DFT results

According to hybrid DFT (HSE06), LaAu2Hg2 (space group I4/mmm) (remark: without LO-TO splitting) has a highest-frequency Γ mode without LO–TO splitting of 148 cm^-1.
At the SevenNet-l3i5 (machine-learned potential) level, Co2Cu2Ni3 (space group R3m) (remark: without LO-TO splitting) shows a highest-frequency Γ mode without LO–TO splitting of 339 cm^-1.
At the DFT-PBEsol level, Ba2MgSeO6 (space group Fm-3m) (remark: without LO-TO splitting) shows a highest-frequency Γ mode without LO–TO splitting of 668 cm^-1.
According to PET-OMat-S (machine-learned potential), Sc2Fe7 (space group C2/m) (remark: without LO-TO splitting) has a highest-frequency Γ mode without LO–TO splitting of 360 cm^-1.